According to r²SCAN, an ordered alloy with Zn on 1 of 8 Al sites in AlN in P63mc (wurtzite structure, neutral Al7ZnN8 cell of symmetry P3m1, in tension along [0001], other stresses relaxed) has a shortest Al-N distance (among the unstrained crystal's neighbours, at the highest stress) of 1.87 Å, a longest Al-N distance (among the unstrained crystal's neighbours, at the highest stress) of 2.34 Å, a shortest Zn-N distance (among the unstrained crystal's neighbours, at the highest stress) of 2.08 Å and a longest Zn-N distance (among the unstrained crystal's neighbours, at the highest stress) of 2.22 Å.